{"compound": "otherwise hydrogen-terminated Si(001) 2x1 surface with rebonded SB-type steps", "system": "reaction SiH2Cl2(g) → SiH2Cl* + Cl* (dissociative adsorption; SiH2Cl goes to the Ge atom and Cl to the Si atom) at two neighbouring rebonded atoms at a step's foot (bare Si and bare Ge), lateral cell area of 4.73 nm²", "method": "transition-state theory on r2SCAN+rVV10", "remark": "this method missed its lab check on barriers; a barrierless path may exist", "log10(k/s⁻¹) from the adsorbed state at 800 °C": 11.7, "log10(k/s⁻¹) from the adsorbed state at 1000 °C": 11.7}
{"compound": "H-covered Si(001)-2×1, calculated in a cell of four dimers", "system": "reaction H* + H* → H2(g) (recombinative desorption) at the two atoms of one dimer (Si-H and Si-H), lateral cell area of 1.18 nm²", "method": "transition-state theory on HSE06-D3(BJ)//r2SCAN+rVV10 with a ωB97M-V cluster correction", "remark": "r2SCAN+rVV10 missed its lab check on barriers", "decadic logarithm of the kinetic constant for passing over the barrier, k in s⁻¹, at 400 °C": -7.5, "decadic logarithm of the kinetic constant for passing over the barrier, k in s⁻¹, at 600 °C": -2.7, "decadic logarithm of the kinetic constant for passing over the barrier, k in s⁻¹, at 800 °C": 0.3, "decadic logarithm of the kinetic constant for passing over the barrier, k in s⁻¹, at 1000 °C": 2.4}
{"compound": "α-cristobalite SiO2(101) with 4.9 single silanols per nm²", "system": "reaction O-MoCl4* + Si2H6 → O-MoHCl3* + SiH2(SiH3)Cl (ligand swap with a co-reactant; following O-H* + MoCl5 → O-MoCl4* + HCl; the grafted Mo is bonded to one O of the surface), 1.63 nm² cell", "method": "transition-state theory on HSE06-D3(BJ)//r2SCAN+rVV10", "remark": "not checked against measurements", "log10(k/s⁻¹) from the adsorbed state at 300 °C": 5.3, "log10(k/s⁻¹) from the adsorbed state at 400 °C": 6.2}